Simulation summary

PBEsol run on (110)-oriented chalcopyrite copper gallium selenide surface, film thickness 9.9 Å finished: surface energy γ = 0.43 J/m2
AM05 run on TaNb [Cmme], (010) surface, 9.4 Å film finished: surface energy γ = 2.58 J/m2
MACE-MPA-0 (machine-learned potential) run on MgAs2O6 [P42/mnm], (100) surface, 8.9 Å film finished: surface energy γ = 0.47 J/m2
PBEsol run on (111)-oriented antifluorite rubidium selenide surface [Fm-3m], film thickness 4.6 Å finished: surface energy γ = 0.15 J/m2
PBE run on (11-20)-oriented AgLiCl2 surface [R-3m], film thickness 7.4 Å (remark: doubtful: it includes the strain energy of another functional's geometry) finished: surface energy γ = 0.20 J/m2
LDA run on (010)-oriented NiCoGeSi surface [Pmn2_1], film thickness 10.6 Å (remark: doubtful: it includes the strain energy of another functional's geometry) finished: surface energy γ = 2.64 J/m2
MACE-MPA-0 (machine-learned potential) run on Al3NPSb [Cm], (010) surface, 7.3 Å film finished: surface energy γ = 0.54 J/m2
r2SCAN+D3(BJ) run on (100)-oriented Zn4ScNaN4 surface [P2/m], film thickness 5.8 Å finished: surface energy γ = 1.06 J/m2
PBEsol run on (100)-oriented AlMgB4 surface [Immm], film thickness 7.6 Å finished: surface energy γ = 2.79 J/m2
SevenNet-l3i5 (machine-learned potential) run on (0001)-oriented hexagonal SnNi3 surface, film thickness 8.5 Å finished: surface energy γ = 1.30 J/m2
PET-OMat-S (machine-learned potential) run on (100)-oriented ScInO3 surface [C2/m], film thickness 11.5 Å finished: surface energy γ = 0.80 J/m2
PW91 run on (110)-oriented LiInO surface [P4/mmm], film thickness 4.3 Å (remark: doubtful: it includes the strain energy of another functional's geometry) finished: surface energy γ = 0.45 J/m2
SevenNet-0 (machine-learned potential) run on (100)-oriented InNi2Sb surface [Pmn2_1], film thickness 3.8 Å finished: surface energy γ = 0.77 J/m2
EAM (force field) run on (100)-oriented W4Ti surface [C2/m], film thickness 6.4 Å finished: surface energy γ = 3.18 J/m2
PBE run on (110)-oriented half-Heusler BiPtLu surface, film thickness 11.5 Å (remark: doubtful: it includes the strain energy of another functional's geometry) finished: surface energy γ = 0.96 J/m2
MACE-MPA-0 (machine-learned potential) run on reidite (ZrSiO4) [I41/a], (001) surface, 5.3 Å film finished: surface energy γ = 0.82 J/m2